Calculated properties

Calculations on Mg6Te5Se [C2/m, #12] with vdW-DF2 yield a calculated Eg of 0.4 eV. With DFT (PBEsol), we obtain for Sn3Si6C [Imm2, #44] (+1% biaxial strain in the (001) plane) an elastic strain energy of 1.749 meV per atom and a mean in-plane stress (negative in compression) of 1.299 GPa. With DFT (r2SCAN), we obtain for MnNi5Cu6 [Immm] (at 6 GPa) an electronic density of states near the Fermi level (within about 0.4 eV) of 0.824 states/eV per atom, a degree of spin polarisation around EF of -41.71 % and a maximum spin magnetic moment on a single atom of 3.789 μB. Calculations on MnRuPtGa [R3m, #160] with DFT (r2SCAN) yield an electronic density of states near the Fermi level (within about 0.4 eV) of 0.466 states/eV per atom and a maximum spin magnetic moment on a single atom of 3.920 μB. Calculations on Ba2PbTiO6 [Fm-3m, #225] with PET-OMAD-S (machine-learned potential) yield a cell volume per atom of 14 A^3/atom. With AM05+SOC, we obtain for Ba2P2O5 [P4/mmm] (on the lattice of Ba2V2O5) an electronic density of states near the Fermi level (within about 0.2 eV) of 0.114 states/eV per atom. With DFT (PBEsol), we obtain for Ni3AlS4 [I-42m, #121] an electronic density of states near the Fermi level (within about 0.2 eV) of 0.828 states/eV per atom. With MS2, we obtain for PdAgSn [P4mm, #99] (at 4 GPa) an electronic density of states near the Fermi level (within about 0.2 eV) of 0.286 states/eV per atom. With SevenNet-0 (machine-learned potential), we obtain for BaCa2ScO4F [I4/mcm, #140] a cell volume per atom of 15 A^3/atom. Calculations on TiRh5 [Cmmm, #65] with DFT (r2SCAN) yield a unit-cell edge length a of 3.806 Å, a lattice constant b of 11.52 Å, a lattice parameter c of 3.821 Å, a theoretical density of 11.15 g/cm^3 and a mean NN distance of 2.685 Å. Calculations on ordered Pt3In0.5Al0.5 [P4/mmm, #123] with DFT (r2SCAN) yield an electronic density of states near the Fermi level (within about 0.2 eV) of 0.701 states/eV per atom. Calculations on Li5IrO4 [C2/m] with TPSS yield an electronic density of states near the Fermi level (within about 0.2 eV) of 0.349 states/eV per atom, a degree of spin polarisation around EF of -99.92 % and a maximum spin magnetic moment on a single atom of 1.309 μB.